Simulation summary

Task: estimate the r²SCAN+rVV10 result for HgPtSe₃ [C2/m].
Answer: first-step O₂ uptake by mass 3.6 %

Task: estimate the r²SCAN+rVV10 result for CdIn2S4 [I-4].
Answer: first-step O₂ uptake by mass 54.4 %

Task: estimate the r2SCAN meta-GGA result for PS₄Tl₃ [P6₃].
Answer: first-step O₂ uptake by mass 6.2 %

Task: estimate the r²SCAN+rVV10 result for As₂PoTe₂ [Pnma].
Answer: first-step O₂ uptake by mass 7.8 %

Q: What does r²SCAN+rVV10 give for S₃SbTl₃ [R3m]?
A: The first-step O₂ uptake by mass is 7.7 %.